Calculated properties

Within PBEsol on HSE06 geometries, a gallium vacancy (VGa) in zinc-blende gallium arsenide (charge 0, spin 3/2, about C3v symmetry, nucleus: As with 3 Ga at 2.45 to 2.46 Å, 3.85 Å from the atom with the most spin, mean of 3 alike) (remark: not a gapped ground state in this method; the isotropic part lacks core polarization; in a test radical the isotropic part was over 25% off the all-electron value) is found to have an isotropic part of the ⁷⁵As hyperfine interaction of 96.4 MHz and a ⁷⁵As anisotropic hyperfine constant b (A∥ = a + 2b) of 28.7 MHz.